Task: estimate the DFT-PBE result for the As(Ge) defect in ordered Ca2Si0.5Ge0.5 [P4/mmm, tetragonal] (1 of 4 replaced).
Answer: calculated widest gap near the Fermi level 0.777 eV and calculated gap between filled and empty levels 0.000 eV

Task: estimate the RPBE result for ordered CdSe0.4Te0.6 [Cm, monoclinic].
Answer: calculated widest gap near the Fermi level 0.630 eV and calculated gap between filled and empty levels 0.630 eV
In the lab, CdSe0.4Te0.6 (alloy) shows a band gap of 1.32 eV (minimum of gap versus composition).

Task: estimate the DFT-HSE06 result for the V(Te)⁰ defect (site 2 of 2) in SnGe2SeTe2 [Cm, monoclinic] (supercell of 24 atoms).
Answer: calculated widest gap near the Fermi level 0.502 eV and calculated gap between filled and empty levels 0.502 eV

Q: What does DFT-r2SCAN give for a neutral Se-on-Te antisite in Mg2SeTe [Pmn21] (32-atom cell)?
A: The calculated widest gap near the Fermi level is 2.607 eV and the calculated gap between filled and empty levels is 2.607 eV.

Q: What does HSE06@PBE give for InGa3Se4 [P3m1]?
A: The calculated widest gap near the Fermi level is 1.233 eV and the calculated gap between filled and empty levels is 1.233 eV.

Q: What does r2SCAN0 give for ScInN2 [P2/m]?
A: The calculated widest gap near the Fermi level is 3.758 eV and the calculated gap between filled and empty levels is 3.758 eV.

Task: estimate the PBE0@PBE result for the Sb(As) defect (site 1 of 5) in ordered Ga0.6Al0.4As [R3m, rhombohedral] (1 of 20 replaced).
Answer: calculated widest gap near the Fermi level 2.161 eV and calculated gap between filled and empty levels 2.161 eV
In the lab, Ga0.6Al0.4As (alloy, F-43m) shows a band gap of 1.92 eV (film, 296 K, band-edge photoluminescence peak energy, composition by AES).

Task: estimate the DFT-HSE06 result for a neutral S-on-Li antisite (site 2 of 4) in NaLiS2 [P3m1] (48-atom cell).
Answer: calculated widest gap near the Fermi level 0.884 eV, calculated gap between filled and empty levels 0.207 eV, net spin moment of the cell 1 μB and largest spin moment on one atom 0.386 μB